Simulation summary

Task: estimate the r2SCAN+rVV10//rev-vdW-DF2 result for (CH3)2NNH2 adsorbed on (CH3)3CN-precovered Mo(110) with 2.9 (CH3)3CN per nm² (supercell area of 1.75 nm²) (remark: the same calculation in rev-vdW-DF2 missed its lab check on clean surfaces; the clean surface's cell may differ in width).
Answer: adsorption energy penalty vs. the clean surface (positive = weaker binding) 1.34 eV